Simulation summary

Crystal	Symmetry	Case	Theory	Calculated band gap [eV]	experiment
rhombohedral Ca4 Pt3	R-3m, No. 166	-	GGA-PBEsol	0.0	-
(1 0 0) tetragonal Cu8 Ge1 surface	I4/mmm, No. 139	film 7.6 angstroms in thickness	mBEEF	0.0	-
(11-20) rhombohedral Br1 Cu1 O2 Sr2 surface	R-3m, No. 166	film 6.0 angstroms in thickness	HSEsol	2.8	-
tetragonal Cu5 Ni1 Sb2	I4/mmm, No. 139	-	r²SCAN	0.0	-
(0 1 0) monoclinic As1 B3 P1 Sb1 surface	Cm, No. 8	film 6.8 angstroms in thickness	HISS+SOC	1.6	-
orthorhombic Ag2 Al6 As1 P3 Te4	Fmm2, No. 42	-	HISS	1.5	-
rubidium (Rb)	-	thin (001)-oriented layer, thickness ≈ 11 Å, In substituted for the outermost Rb	HSE06	0.0	-
(0 0 1) monoclinic Bi2 Ca3 Pd4 surface	C2/m, No. 12	film 8.9 angstroms in thickness	GGA-PBEsol	0.0	-
VPt4	I4/m	-	PBEsol+DMFT	0.0	-
Mg1 O4 Ru1	-	thin (001)-oriented layer, thickness ≈ 8 Å, indexed as {101} in the underlying tetragonal cell	GGA-PBEsol	0.0	-
rock-salt magnesium selenide	Fm-3m, No. 225	-	GW (G0W0@PBE)	2.9	MgSe (zinc blende, F-43m): band gap 4.05 eV (300 K)
(0 1 0) orthorhombic Cu3 Sb1 Te4 surface	Pmn21, No. 31	film 14.6 angstroms in thickness	r²SCAN	0.0	-